DFT results

Crystal & Symmetry & Case & Method & Remark & Result \\
\hline
gas-phase reaction ZrH(OMe)3 → ZrH(OMe)2 + OMe & - & - & PBE0-D3(BJ) & - & Zr-O distance to the leaving ligand in the reactant 1.913 Å; total Wiberg-Mayer bond order to the leaving ligand 1.01; relaxed force constant of the bond that breaks 387 N/m; Bader charge on the leaving ligand in the reactant -0.64 e; electronic dissociation energy to unrelaxed fragments 514 kJ/mol \\
(01-12) facet of InF3 & - & reaction In* + 3 F* + Hhfac(g) → In vacancy + InF2(hfac)(g) + HF(g) at a top In atom (originally bonded to 6 F), periodic surface cell, 1.17 nm² in area & HSE06-D3(BJ)//r2SCAN+rVV10 & r2SCAN+rVV10 missed its lab check on which materials etch & overall reaction energy per atom removed 4.07 eV \\
gas-phase reaction Ru(C2Me2)(CO)4 → Ru(C2Me2)(CO)3 + CO & - & C2Me2: 2-butyne & PBE0-D3(BJ) & - & Ru-C distance to the leaving ligand in the reactant 1.937 Å; total Wiberg-Mayer bond order to the leaving ligand 0.79; relaxed force constant of the bond that breaks 229 N/m; Bader charge on the leaving ligand in the reactant -0.12 e; electronic dissociation energy to unrelaxed fragments 183 kJ/mol \\
P in place of one Ti atom 2.2 Å below the Ti(0001) surface & - & - & rev-vdW-DF2 & this method missed its lab check on pure metals; magnetic, but relaxed without spin; run without spin, though it may be magnetic & substitution energy (P taken from gaseous PH3 minus 3/2 H2, Ti returned to solid Ti) -2.21 eV; segregation energy (from the like site 4.5 Å deep, negative if this site is favored) 0.23 eV \\
the gas-phase dissociative ionization e⁻ + PH2Ph → PH2 + Ph⁺ + 2 e⁻ & - & - & CCSD(T)//ωB97X-D3(BJ) & not checked against measurements & thermochemical threshold energy at 0 K 11.74 eV \\
CH3Br* → CH3* + Br* on the Si-terminated NbSi2(10-12) surface & - & - & optB88-vdW//rev-vdW-DF2 & not checked against measurements & reaction energy (each species adsorbed separately) -1.87 eV \\
amorphous Al2O3 with 7.2 F per nm² & - & reaction AlBr* + F* + SiBr4(g) → AlBr2* + SiFBr3(g) at a top Al atom (originally bonded to 2 O and 2 F), 1.11 nm² cell & RPBE//r2SCAN+rVV10 & not checked against measurements; a state may be metastable; one patch of a glass that a learned potential made; the surface is metastable, as it has a lower form & reaction energy of the ligand's uptake -0.18 eV \\
monoclinic HfO2 & P21/c & interstitial O next to interstitial O, charge -1, spin 1/2, about C1 symmetry, nucleus: Hf with 8 O at 2.05 to 2.33 Å, 2.16 Å from the atom with the most spin & HSE06 & this charge is never the stable one; the isotropic part lacks core polarization & isotropic ¹⁷⁷Hf hyperfine coupling a -20.3 MHz; axial ¹⁷⁷Hf hyperfine coupling b (A∥ = a + 2b) -0.64 MHz \\